According to DFT (r2SCAN), MnAlGe (manganese aluminum germanide) (P4mm, No. 99) has a ΔE_f of -0.1 eV/atom.
At the PBE0 level, Li4CuGa2SbS8 (P-42m) shows a ΔE_f of -0.9 eV/atom.